Relaxed structures from a DFT study of interstitial F at the Σ3 (111)[1-10] symmetric tilt grain boundary in diamond-cubic Si

They can include metastable forms and reference structures, such as a clean host or a free molecule. Learned potentials proposed many of the starting structures, and made any amorphous part.

A periodic cell (FSi216, charge +1), relaxed in r2SCAN:
217
Lattice="16.3327 0 0 0 16.3327 0 0 0 16.3327" pbc="T T T"
Si 7.039 9.342 1.148
Si 4.304 1.18 1.157
Si 9.75 1.168 1.173
Si 15.198 1.184 1.156
Si 1.587 3.907 1.156
Si 7.016 3.9 1.172
Si 12.474 3.908 1.15
Si 4.31 6.628 1.157
Si 9.76 6.621 1.158
Si 15.212 6.632 1.172
Si 1.59 9.352 1.157
Si 12.481 9.367 1.172
Si 4.311 12.07 1.156
Si 9.754 12.071 1.157
Si 15.202 12.078 1.158
Si 1.587 14.795 1.158
Si 7.029 14.791 1.158
Si 12.476 14.794 1.158
Si 2.946 2.546 2.519
Si 8.387 2.542 2.523
Si 13.835 2.547 2.514
Si 0.235 5.268 2.526
Si 5.66 5.266 2.527
Si 11.115 5.267 2.522
Si 2.95 7.99 2.517
Si 8.4 7.983 2.517
Si 13.841 7.996 2.522
Si 0.227 10.713 2.518
Si 5.677 10.707 2.511
Si 11.118 10.723 2.528
Si 2.949 13.433 2.517
Si 8.393 13.433 2.517
Si 13.838 13.435 2.52
Si 11.114 16.147 2.527
Si 0.225 16.157 2.519
Si 5.67 16.157 2.518
Si 1.584 1.185 3.881
Si 7.03 1.18 3.884
Si 12.476 1.185 3.878
Si 4.3 3.905 3.887
Si 9.754 3.903 3.879
Si 15.197 3.906 3.877
Si 1.592 6.63 3.882
Si 7.031 6.628 3.878
Si 12.479 6.629 3.878
Si 4.312 9.35 3.876
Si 9.754 9.351 3.877
Si 15.201 9.352 3.882
Si 1.587 12.073 3.879
Si 7.031 12.07 3.876
Si 12.476 12.082 3.887
Si 4.308 14.794 3.879
Si 9.752 14.789 3.883
Si 15.196 14.797 3.881
Si 0.222 2.547 5.243
Si 5.668 2.546 5.241
Si 11.114 2.543 5.24
Si 2.941 5.268 5.246
Si 8.393 5.267 5.238
Si 13.838 5.268 5.239
Si 0.23 7.992 5.239
Si 5.67 7.989 5.237
Si 11.116 7.989 5.237
Si 2.95 10.713 5.238
Si 8.394 10.712 5.237
Si 13.837 10.714 5.24
Si 0.225 13.436 5.24
Si 5.67 13.433 5.238
Si 11.115 13.441 5.246
Si 2.947 16.158 5.241
Si 8.391 16.152 5.24
Si 13.835 16.16 5.243
Si 4.306 1.185 6.603
Si 9.753 1.18 6.597
Si 15.193 1.188 6.606
Si 1.579 3.906 6.608
Si 7.031 3.907 6.6
Si 12.475 3.907 6.599
Si 4.305 6.63 6.596
Si 9.753 6.629 6.598
Si 15.202 6.629 6.597
Si 1.587 9.353 6.6
Si 7.03 9.352 6.598
Si 12.476 9.352 6.599
Si 4.308 12.073 6.6
Si 9.752 12.077 6.595
Si 15.196 12.075 6.602
Si 1.585 14.796 6.603
Si 7.029 14.795 6.6
Si 12.474 14.802 6.607
Si 2.944 2.548 7.965
Si 8.393 2.539 7.955
Si 13.831 2.551 7.97
Si 0.217 5.27 7.97
Si 5.662 5.268 7.953
Si 11.114 5.268 7.96
Si 2.948 7.992 7.957
Si 8.391 7.991 7.957
Si 13.842 7.99 7.954
Si 0.226 10.715 7.962
Si 5.67 10.713 7.96
Si 11.114 10.721 7.951
Si 2.947 13.436 7.962
Si 8.391 13.434 7.956
Si 13.835 13.438 7.964
Si 0.223 16.16 7.965
Si 5.668 16.157 7.962
Si 11.113 16.163 7.969
Si 1.581 1.188 9.327
Si 7.032 1.184 9.322
Si 12.467 1.196 9.334
Si 4.31 3.906 9.323
Si 9.755 3.894 9.313
Si 15.183 3.914 9.337
Si 1.59 6.628 9.319
Si 7.016 6.632 9.308
Si 12.486 6.627 9.313
Si 15.198 9.35 9.322
Si 4.305 9.352 9.319
Si 9.75 9.368 9.306
Si 1.584 12.075 9.324
Si 7.03 12.078 9.318
Si 12.476 12.072 9.322
Si 4.306 14.798 9.324
Si 9.753 14.791 9.317
Si 15.194 14.799 9.326
Si 8.378 5.259 10.644
Si 11.122 8.007 10.643
Si 5.674 2.547 10.685
Si 0.217 2.552 10.69
Si 11.122 2.572 10.709
Si 2.948 5.268 10.682
Si 13.809 5.263 10.711
Si 0.232 7.99 10.678
Si 5.666 7.996 10.679
Si 2.947 10.714 10.683
Si 8.386 10.717 10.679
Si 13.835 10.709 10.685
Si 0.223 13.438 10.685
Si 5.668 13.435 10.682
Si 11.114 13.435 10.681
Si 8.392 16.149 10.676
Si 2.944 16.16 10.685
Si 13.832 16.165 10.688
Si 9.737 6.645 11.944
Si 4.309 1.185 12.044
Si 9.755 1.173 12.032
Si 1.588 3.907 12.046
Si 7.038 3.908 12.045
Si 4.309 6.628 12.041
Si 15.206 6.627 12.034
Si 12.474 9.344 12.046
Si 1.588 9.352 12.045
Si 7.015 9.367 12.039
Si 4.3 12.082 12.045
Si 9.753 12.072 12.041
Si 15.197 12.072 12.045
Si 1.579 14.803 12.046
Si 7.03 14.794 12.044
Si 12.475 14.793 12.045
Si 15.184 1.197 12.054
Si 12.407 3.971 12.112
Si 2.947 2.543 13.406
Si 8.378 2.506 13.396
Si 13.81 2.573 13.399
Si 0.227 5.268 13.407
Si 5.666 5.267 13.404
Si 2.95 7.99 13.405
Si 8.384 7.998 13.368
Si 13.876 8.007 13.399
Si 0.236 10.721 13.407
Si 5.66 10.723 13.402
Si 11.115 10.717 13.405
Si 2.941 13.441 13.405
Si 8.392 13.433 13.404
Si 13.839 13.435 13.406
Si 5.661 16.147 13.406
Si 0.218 16.164 13.407
Si 11.114 16.155 13.406
Si 10.983 5.403 13.538
F 9.903 6.471 14.613
Si 1.589 1.18 14.767
Si 7.015 1.168 14.77
Si 12.488 1.173 14.766
Si 9.737 3.803 14.784
Si 4.309 3.903 14.766
Si 15.206 3.895 14.765
Si 1.589 6.629 14.767
Si 7.029 6.621 14.759
Si 12.575 6.645 14.783
Si 4.31 9.352 14.766
Si 9.759 9.35 14.761
Si 15.213 9.368 14.77
Si 1.593 12.078 14.768
Si 7.03 12.072 14.766
Si 12.479 12.072 14.767
Si 4.304 14.79 14.768
Si 9.753 14.792 14.767
Si 15.202 14.791 14.768
Si 0.232 2.539 16.128
Si 5.665 2.542 16.133
Si 11.123 2.506 16.143
Si 8.386 5.232 16.134
Si 2.95 5.267 16.127
Si 13.876 5.26 16.143
Si 0.23 7.992 16.13
Si 5.67 7.983 16.12
Si 11.151 7.998 16.136
Si 2.95 10.712 16.127
Si 8.4 10.713 16.12
Si 13.841 10.718 16.134
Si 0.231 13.434 16.13
Si 5.67 13.433 16.127
Si 11.116 13.433 16.128
Si 13.843 16.149 16.128
Si 2.947 16.152 16.129
Si 8.391 16.153 16.129

A periodic cell (FSi216, charge +1), relaxed in r2SCAN:
217
Lattice="16.3327 0 0 0 16.3327 0 0 0 16.3327" pbc="T T T"
Si 4.336 1.625 1.091
Si 9.787 1.626 1.082
Si 15.233 1.624 1.084
Si 1.617 4.345 1.087
Si 7.062 4.347 1.085
Si 12.508 4.35 1.084
Si 4.341 7.067 1.085
Si 9.785 7.074 1.084
Si 15.23 7.066 1.087
Si 1.62 9.789 1.085
Si 7.064 9.792 1.082
Si 12.509 9.784 1.09
Si 4.344 12.512 1.082
Si 9.787 12.513 1.082
Si 15.232 12.511 1.084
Si 1.625 15.233 1.084
Si 7.065 15.236 1.082
Si 12.51 15.236 1.082
Si 0.263 0.264 2.441
Si 5.699 0.264 2.439
Si 11.147 0.264 2.442
Si 8.425 2.987 2.443
Si 13.869 2.986 2.442
Si 0.255 5.705 2.449
Si 5.7 5.708 2.447
Si 11.147 5.713 2.441
Si 2.979 8.429 2.446
Si 8.423 8.431 2.444
Si 11.146 11.148 2.438
Si 0.258 11.151 2.446
Si 5.703 11.152 2.444
Si 2.982 13.873 2.444
Si 8.424 13.873 2.441
Si 13.87 13.874 2.442
Si 2.974 2.986 2.452
Si 13.869 8.423 2.451
Si 1.612 1.623 3.814
Si 7.056 1.625 3.797
Si 12.508 1.624 3.804
Si 4.338 4.345 3.81
Si 15.225 4.341 3.814
Si 9.787 4.354 3.799
Si 1.617 7.065 3.809
Si 7.062 7.068 3.807
Si 12.508 7.061 3.813
Si 4.341 9.789 3.807
Si 9.785 9.791 3.801
Si 15.23 9.787 3.809
Si 1.62 12.511 3.806
Si 7.064 12.512 3.805
Si 12.508 12.504 3.796
Si 4.342 15.234 3.802
Si 9.785 15.234 3.802
Si 15.237 15.235 3.799
Si 11.144 13.858 5.15
Si 2.984 0.264 5.162
Si 8.41 0.261 5.151
Si 13.88 0.266 5.156
Si 0.245 2.979 5.18
Si 5.704 2.987 5.167
Si 11.149 2.998 5.156
Si 2.976 5.705 5.17
Si 8.426 5.709 5.165
Si 13.862 5.696 5.179
Si 0.256 8.426 5.17
Si 5.7 8.428 5.167
Si 11.147 8.434 5.161
Si 8.424 11.148 5.162
Si 2.979 11.151 5.167
Si 13.87 11.154 5.166
Si 0.26 13.876 5.166
Si 5.699 13.874 5.163
Si 4.342 1.624 6.526
Si 9.771 1.633 6.488
Si 1.611 4.341 6.534
Si 7.068 4.346 6.529
Si 4.338 7.066 6.53
Si 9.786 7.076 6.521
Si 15.226 7.06 6.533
Si 1.617 9.787 6.53
Si 7.062 9.79 6.527
Si 12.508 9.79 6.525
Si 4.341 12.511 6.527
Si 9.78 12.508 6.523
Si 15.229 12.516 6.53
Si 1.627 15.235 6.522
Si 7.06 15.23 6.524
Si 12.516 15.218 6.488
Si 15.203 1.629 6.556
Si 12.515 4.32 6.554
Si 11.131 0.248 7.787
Si 0.268 0.266 7.878
Si 5.704 0.265 7.884
Si 2.983 2.986 7.889
Si 8.432 2.985 7.889
Si 0.246 5.696 7.897
Si 5.704 5.708 7.888
Si 11.149 5.72 7.876
Si 2.974 8.423 7.889
Si 8.424 8.432 7.888
Si 13.869 8.433 7.889
Si 5.695 11.144 7.888
Si 0.259 11.154 7.888
Si 11.148 11.153 7.884
Si 2.982 13.874 7.888
Si 8.41 13.859 7.882
Si 13.868 13.882 7.89
Si 13.801 2.921 7.955
Si 7.06 1.626 9.248
Si 15.204 4.319 9.244
Si 9.771 4.387 9.241
Si 7.055 7.079 9.25
Si 12.509 7.07 9.25
Si 4.336 9.784 9.249
Si 9.787 9.792 9.248
Si 7.054 12.503 9.246
Si 12.509 12.508 9.249
Si 4.344 15.236 9.248
Si 9.778 15.227 9.213
Si 15.271 15.219 9.243
Si 1.622 1.624 9.251
Si 4.342 4.349 9.25
Si 1.612 7.061 9.251
Si 15.233 9.791 9.251
Si 1.63 12.504 9.251
Si 12.375 1.489 9.384
F 11.3 0.42 10.459
Si 13.97 0.248 10.627
Si 2.984 0.264 10.611
Si 8.424 0.272 10.603
Si 0.268 2.998 10.609
Si 5.703 2.99 10.609
Si 11.131 3.09 10.627
Si 2.984 5.713 10.61
Si 8.409 5.725 10.613
Si 13.882 5.719 10.609
Si 0.264 8.434 10.611
Si 5.699 8.436 10.611
Si 11.147 8.434 10.611
Si 2.987 11.148 10.611
Si 8.424 11.154 10.609
Si 13.873 11.153 10.61
Si 0.275 13.858 10.614
Si 5.705 13.874 10.609
Si 11.154 13.875 10.604
Si 4.344 1.626 11.971
Si 15.271 1.632 11.988
Si 9.78 1.66 11.979
Si 1.627 4.353 11.972
Si 7.059 4.351 11.977
Si 12.517 4.387 11.988
Si 4.342 7.073 11.973
Si 9.785 7.072 11.973
Si 15.238 7.077 11.973
Si 1.625 9.791 11.973
Si 7.064 9.793 11.971
Si 12.51 9.793 11.972
Si 4.345 12.514 11.971
Si 9.794 12.512 11.965
Si 15.235 12.508 11.978
Si 1.624 15.234 11.973
Si 7.065 15.243 11.964
Si 12.545 15.227 11.981
Si 0.275 0.261 13.349
Si 5.705 0.266 13.333
Si 11.155 0.271 13.335
Si 2.982 2.986 13.333
Si 8.41 2.994 13.348
Si 13.869 2.985 13.326
Si 0.26 5.709 13.332
Si 5.698 5.713 13.333
Si 11.145 5.725 13.35
Si 2.981 8.431 13.334
Si 8.424 8.434 13.334
Si 13.87 8.432 13.334
Si 0.263 11.148 13.334
Si 5.706 11.156 13.332
Si 11.149 11.154 13.334
Si 2.985 13.874 13.333
Si 8.434 13.884 13.324
Si 13.876 13.858 13.349
Si 1.63 1.624 14.703
Si 7.055 1.627 14.704
Si 12.51 1.626 14.699
Si 4.341 4.347 14.696
Si 15.229 4.345 14.691
Si 9.781 4.351 14.699
Si 1.62 7.068 14.696
Si 7.064 7.069 14.695
Si 12.509 7.079 14.704
Si 4.344 9.792 14.694
Si 9.787 9.793 14.694
Si 15.232 9.79 14.696
Si 1.621 12.513 14.694
Si 7.071 12.519 14.688
Si 12.512 12.502 14.705
Si 4.345 15.236 14.694
Si 9.794 15.242 14.695
Si 15.235 15.229 14.699
Si 2.987 0.263 16.059
Si 8.425 0.266 16.054
Si 13.873 0.264 16.055
Si 0.259 2.986 16.054
Si 5.695 2.988 16.063
Si 11.148 2.99 16.055
Si 2.979 5.708 16.057
Si 8.424 5.713 16.06
Si 13.87 5.708 16.054
Si 0.258 8.428 16.057
Si 5.702 8.432 16.055
Si 11.146 8.436 16.06
Si 13.87 11.143 16.064
Si 2.982 11.152 16.055
Si 8.425 11.156 16.052
Si 0.263 13.874 16.059
Si 5.706 13.876 16.052
Si 11.149 13.874 16.054

A periodic cell (FSi216, charge +1), relaxed in r2SCAN:
217
Lattice="16.3327 0 0 0 16.3327 0 0 0 16.3327" pbc="T T T"
Si 2.723 0.005 0.004
Si 8.163 0.002 0.003
Si 13.611 0.002 0
Si 0.004 2.724 0.004
Si 5.436 2.737 0
Si 10.888 2.724 0.001
Si 2.736 5.437 0
Si 13.612 5.444 -0.002
Si 0.002 8.164 0.003
Si 2.723 10.889 0.001
Si 0.001 13.611 0
Si 6.907 4.09 1.259
Si 9.56 6.822 1.345
Si 4.09 6.908 1.259
Si 6.821 9.561 1.345
Si 4.089 1.359 1.377
Si 9.521 1.364 1.364
Si 14.97 1.361 1.364
Si 1.359 4.089 1.377
Si 12.252 4.083 1.359
Si 14.969 6.806 1.361
Si 1.364 9.521 1.364
Si 12.262 9.537 1.358
Si 4.083 12.253 1.359
Si 9.536 12.263 1.358
Si 14.976 12.25 1.362
Si 1.36 14.97 1.364
Si 6.805 14.97 1.361
Si 12.25 14.976 1.362
Si 5.771 5.771 2.396
Si 10.884 0.002 2.723
Si 2.618 2.619 2.731
Si 8.166 2.737 2.73
Si 13.606 2.719 2.723
Si 10.897 5.449 2.717
Si 16.318 5.439 2.727
Si 2.736 8.167 2.73
Si 8.239 8.239 2.688
Si 13.612 8.168 2.722
Si 0.001 10.885 2.723
Si 5.449 10.898 2.717
Si 10.91 10.91 2.714
Si 2.718 13.606 2.723
Si 8.168 13.613 2.722
Si 13.604 13.604 2.72
Si 5.439 16.319 2.727
Si 16.292 16.293 2.721
F 4.761 4.766 3.404
Si 1.287 1.287 4.119
Si 6.789 1.359 4.077
Si 12.246 1.358 4.085
Si 9.54 4.087 4.08
Si 14.961 4.077 4.09
Si 1.359 6.789 4.077
Si 12.252 6.808 4.083
Si 6.907 6.908 4.076
Si 4.087 9.54 4.08
Si 14.973 9.524 4.084
Si 9.566 9.566 4.085
Si 1.357 12.246 4.085
Si 6.807 12.253 4.083
Si 12.254 12.255 4.087
Si 14.948 14.949 4.093
Si 4.076 14.961 4.09
Si 9.524 14.974 4.084
Si 3.755 3.755 4.411
Si 8.162 0.005 5.443
Si 10.889 2.72 5.446
Si 8.167 5.437 5.43
Si 13.606 5.443 5.448
Si 0.005 8.162 5.443
Si 5.436 8.167 5.43
Si 10.888 8.165 5.443
Si 2.72 10.889 5.446
Si 8.165 10.889 5.443
Si 13.608 10.883 5.445
Si 5.443 13.606 5.448
Si 10.882 13.609 5.445
Si 16.322 13.596 5.449
Si 13.596 16.322 5.449
Si 5.436 2.619 5.548
Si 16.298 2.704 5.462
Si 2.618 5.436 5.548
Si 2.704 16.298 5.462
Si 14.947 1.344 6.822
Si 9.524 1.362 6.804
Si 6.789 4.09 6.807
Si 12.246 4.082 6.809
Si 4.089 6.789 6.807
Si 9.521 6.803 6.803
Si 14.97 6.803 6.806
Si 1.362 9.524 6.804
Si 6.802 9.521 6.803
Si 12.247 9.524 6.806
Si 4.081 12.246 6.809
Si 9.524 12.248 6.806
Si 14.965 12.239 6.811
Si 1.344 14.948 6.822
Si 6.802 14.97 6.806
Si 12.239 14.965 6.811
Si 4.047 1.287 6.879
Si 1.286 4.048 6.88
Si 2.704 2.704 8.201
Si 8.162 2.724 8.162
Si 13.596 2.718 8.177
Si 5.439 5.439 8.18
Si 10.885 5.444 8.165
Si 16.292 5.445 8.207
Si 2.723 8.162 8.162
Si 8.163 8.164 8.164
Si 13.611 8.166 8.165
Si 5.443 10.885 8.165
Si 10.888 10.888 8.164
Si 16.33 10.881 8.168
Si 2.717 13.597 8.177
Si 8.165 13.611 8.165
Si 13.606 13.606 8.169
Si 5.445 16.293 8.206
Si 10.881 16.331 8.168
Si 16.323 16.323 8.176
Si 6.802 1.361 9.529
Si 12.239 1.356 9.534
Si 4.076 4.077 9.538
Si 9.524 4.083 9.525
Si 1.361 6.803 9.529
Si 6.805 6.806 9.53
Si 12.25 6.804 9.523
Si 4.082 9.525 9.525
Si 9.528 9.528 9.522
Si 14.97 9.524 9.529
Si 1.355 12.239 9.534
Si 12.246 12.247 9.529
Si 6.804 12.25 9.523
Si 9.523 14.971 9.529
Si 14.964 14.964 9.535
Si 1.344 1.344 9.552
Si 14.948 4.074 9.55
Si 4.073 14.949 9.55
Si 8.165 0.002 10.888
Si 5.443 2.719 10.893
Si 10.882 2.722 10.891
Si 16.322 2.718 10.903
Si 2.718 5.443 10.893
Si 8.168 5.444 10.887
Si 13.604 5.447 10.895
Si 0.001 8.166 10.888
Si 5.444 8.168 10.887
Si 10.893 8.171 10.88
Si 2.721 10.883 10.891
Si 8.17 10.894 10.88
Si 13.611 10.889 10.887
Si 5.446 13.604 10.895
Si 10.888 13.612 10.887
Si 16.33 13.606 10.893
Si 2.717 16.322 10.903
Si 13.606 16.331 10.893
Si 6.807 4.083 12.247
Si 12.254 4.08 12.245
Si 4.083 6.808 12.247
Si 9.536 6.809 12.237
Si 14.976 6.804 12.249
Si 6.808 9.537 12.237
Si 12.252 9.528 12.246
Si 4.079 12.255 12.244
Si 9.528 12.253 12.246
Si 6.804 14.976 12.249
Si 4.081 1.358 12.253
Si 9.524 1.36 12.252
Si 14.965 1.356 12.26
Si 1.357 4.082 12.253
Si 1.36 9.524 12.252
Si 14.97 12.247 12.252
Si 1.355 14.965 12.26
Si 12.246 14.971 12.252
Si 5.443 0.002 13.614
Si 10.888 0.003 13.611
Si 2.72 2.72 13.61
Si 8.165 2.724 13.611
Si 13.608 2.722 13.617
Si 0.001 5.444 13.614
Si 5.449 5.449 13.602
Si 10.909 5.453 13.589
Si 2.723 8.165 13.61
Si 8.181 8.182 13.588
Si 13.619 8.171 13.605
Si 0.002 10.888 13.611
Si 5.452 10.91 13.589
Si 10.894 10.895 13.604
Si 2.721 13.609 13.617
Si 8.17 13.62 13.605
Si 13.611 13.612 13.611
Si 16.33 16.331 13.618
Si 9.566 4.081 14.933
Si 6.821 6.822 14.939
Si 4.08 9.566 14.933
Si 1.362 1.362 14.975
Si 6.802 1.364 14.978
Si 12.247 1.36 14.975
Si 4.087 4.087 14.959
Si 14.973 4.083 14.975
Si 1.364 6.803 14.978
Si 12.262 6.809 14.963
Si 9.535 9.536 14.964
Si 14.977 9.528 14.971
Si 1.36 12.248 14.975
Si 6.808 12.263 14.963
Si 12.252 12.253 14.971
Si 4.082 14.974 14.975
Si 9.528 14.978 14.971
Si 14.97 14.971 14.976
Si 8.238 5.479 16.261
Si 5.478 8.239 16.26
Si 10.911 8.182 16.317
Si 8.181 10.912 16.317
Si 13.619 10.894 16.329
Si 5.444 13.613 16.331
Si 10.893 13.62 16.329

A periodic cell (FSi216, charge +1), relaxed in r2SCAN:
217
Lattice="16.3327 0 0 0 16.3327 0 0 0 16.3327" pbc="T T T"
Si 2.718 5.445 -0.001
Si 16.331 8.17 -0.001
Si 2.727 10.882 0
Si 8.164 10.891 -0.001
Si 13.617 10.899 -0.002
Si 5.439 13.611 -0.001
Si 2.709 16.325 -0.001
Si 8.297 5.311 0.132
F 9.374 4.239 1.208
Si 4.065 1.347 1.362
Si 9.518 1.363 1.352
Si 14.968 1.363 1.358
Si 1.356 4.085 1.359
Si 6.703 4.069 1.375
Si 12.249 4.093 1.351
Si 4.072 6.819 1.357
Si 14.969 6.811 1.358
Si 9.541 6.91 1.375
Si 1.356 9.534 1.359
Si 6.791 9.54 1.358
Si 12.263 9.546 1.362
Si 4.076 12.255 1.36
Si 9.525 12.255 1.359
Si 14.974 12.257 1.36
Si 1.353 14.969 1.36
Si 6.799 14.974 1.359
Si 12.248 14.975 1.358
Si 10.878 0 2.713
Si 16.328 0.002 2.719
Si 2.716 2.722 2.722
Si 8.127 2.715 2.729
Si 13.608 2.731 2.713
Si 16.328 5.447 2.72
Si 5.402 5.454 2.736
Si 10.893 5.481 2.728
Si 2.713 8.174 2.72
Si 8.155 8.208 2.737
Si 13.613 8.172 2.726
Si 5.435 10.897 2.721
Si 10.887 10.894 2.722
Si 16.331 10.894 2.721
Si 2.715 13.612 2.722
Si 8.162 13.614 2.721
Si 13.608 13.614 2.719
Si 5.437 16.329 2.727
Si 6.797 1.347 4.097
Si 1.355 1.362 4.082
Si 12.239 1.372 4.073
Si 4.065 4.082 4.097
Si 9.518 4.093 4.083
Si 14.968 4.087 4.082
Si 1.358 6.807 4.081
Si 6.804 6.806 4.075
Si 12.262 6.815 4.096
Si 4.08 9.53 4.081
Si 9.528 9.546 4.098
Si 14.974 9.534 4.082
Si 1.358 12.252 4.083
Si 6.802 12.253 4.082
Si 12.249 12.255 4.082
Si 4.076 14.969 4.082
Si 9.524 14.975 4.082
Si 14.966 14.977 4.081
Si 2.718 0.001 5.443
Si 13.602 0.007 5.436
Si 5.437 2.718 5.448
Si 10.878 2.731 5.443
Si 16.328 2.724 5.442
Si 8.163 5.447 5.448
Si -0.001 8.168 5.444
Si 5.443 8.166 5.439
Si 10.892 8.172 5.448
Si 2.72 10.889 5.445
Si 13.609 10.89 5.443
Si 5.441 13.611 5.445
Si 10.885 13.614 5.443
Si 16.329 13.613 5.443
Si 2.71 5.445 5.452
Si 13.618 5.449 5.453
Si 8.164 10.9 5.452
Si 8.16 16.324 5.453
Si 4.077 1.362 6.808
Si 9.524 1.362 6.802
Si 14.966 1.364 6.8
Si 1.353 4.085 6.808
Si 6.799 4.085 6.803
Si 12.248 4.087 6.802
Si 4.081 6.807 6.802
Si 9.524 6.811 6.804
Si 14.978 6.809 6.812
Si 1.361 9.529 6.806
Si 6.803 9.529 6.803
Si 12.248 9.534 6.808
Si 4.081 12.249 6.806
Si 9.526 12.257 6.808
Si 14.97 12.253 6.804
Si 1.358 14.974 6.804
Si 6.802 14.965 6.812
Si 12.247 14.977 6.801
Si 5.441 -0.001 8.166
Si 10.885 0.002 8.163
Si 16.328 0.001 8.164
Si 2.715 2.722 8.165
Si 8.163 2.724 8.163
Si 13.608 2.724 8.163
Si 0.004 5.446 8.172
Si 5.44 5.445 8.165
Si 10.886 5.447 8.164
Si 2.723 8.166 8.168
Si 8.164 8.171 8.165
Si 13.61 8.168 8.167
Si -0.001 10.889 8.166
Si 5.443 10.887 8.168
Si 10.887 10.895 8.166
Si 2.72 13.61 8.166
Si 8.163 13.605 8.172
Si 13.608 13.613 8.164
Si 1.358 1.362 9.525
Si 6.803 1.362 9.524
Si 12.248 1.362 9.523
Si 4.077 4.085 9.522
Si 9.525 4.085 9.523
Si 14.973 4.085 9.521
Si 1.366 6.807 9.533
Si 6.804 6.806 9.524
Si 12.248 6.808 9.525
Si 4.084 9.526 9.531
Si 9.525 9.534 9.522
Si 14.972 9.529 9.528
Si 6.803 12.244 9.533
Si 1.36 12.25 9.527
Si 12.25 12.252 9.525
Si 4.081 14.972 9.528
Si 9.527 14.969 9.52
Si 14.97 14.974 9.525
Si 2.72 -0.001 10.888
Si 13.609 0.001 10.886
Si 5.436 2.723 10.88
Si 10.888 2.722 10.883
Si 16.33 2.722 10.883
Si 2.728 5.444 10.895
Si 8.165 5.445 10.886
Si 13.617 5.446 10.878
Si 0.001 8.166 10.891
Si 5.447 8.162 10.895
Si 10.886 8.175 10.88
Si 2.723 10.886 10.89
Si 8.165 10.883 10.895
Si 13.611 10.889 10.888
Si -0.001 13.61 10.888
Si 5.443 13.608 10.89
Si 10.888 13.612 10.882
Si 8.164 16.325 10.877
Si 9.528 1.346 12.231
Si 4.08 1.364 12.247
Si 14.974 1.362 12.244
Si 1.355 4.085 12.243
Si 6.792 4.087 12.238
Si 12.263 4.082 12.232
Si 9.523 6.819 12.238
Si 14.968 6.808 12.248
Si 12.247 9.53 12.247
Si 14.972 12.249 12.249
Si 9.525 12.255 12.242
Si 1.36 14.972 12.249
Si 6.803 14.975 12.248
Si 12.249 14.969 12.243
Si 4.095 6.8 12.261
Si 1.364 9.526 12.252
Si 6.811 9.518 12.26
Si 4.084 12.247 12.251
Si 5.443 0.004 13.611
Si 16.331 0 13.609
Si 2.713 2.723 13.604
Si 8.156 2.707 13.569
Si 13.613 2.718 13.605
Si 16.331 5.445 13.607
Si 5.47 5.451 13.637
Si 10.901 5.454 13.569
Si 8.157 8.141 13.635
Si 2.728 8.162 13.615
Si 13.604 8.167 13.611
Si 0.001 10.886 13.611
Si 5.447 10.881 13.614
Si 10.886 10.897 13.602
Si 2.722 13.608 13.611
Si 8.164 13.611 13.607
Si 13.611 13.611 13.608
Si 10.892 16.329 13.604
Si 9.541 4.069 14.869
Si 12.262 1.348 14.963
Si 1.357 1.362 14.97
Si 6.804 1.37 14.971
Si 4.072 4.087 14.959
Si 14.969 4.085 14.966
Si 6.871 6.742 15.037
Si 1.357 6.806 14.971
Si 12.241 6.806 14.97
Si 4.094 9.517 14.978
Si 9.523 9.54 14.957
Si 14.969 9.529 14.969
Si 1.366 12.244 14.971
Si 6.803 12.254 14.97
Si 12.248 12.253 14.969
Si 4.081 14.975 14.97
Si 9.525 14.974 14.966
Si 14.978 14.965 14.969
Si 5.402 2.707 16.324
Si 10.894 2.716 16.295
Si 16.328 2.724 16.33
Si 13.613 5.447 16.33
Si 5.469 8.141 16.325
Si 10.901 8.208 16.322
Si 0.004 13.605 16.331
Si 10.886 13.613 16.33
Si 8.163 16.329 16.33
Si 13.618 16.324 16.328
